tetragonal Ti<sub>2</sub>Ag in No. 139, Ca incorporated on the Ti sublattice (Ca<sub>Ti</sub>), site fraction 1/18 by PET-OMAD-S (machine-learned potential) -> energy of substitution 1.63 eV
orthorhombic TiCoGe in No. 36 by HSE06 -> electronic DOS in a window of about ±0.4 eV centered on the Fermi energy 0.590 states/eV per atom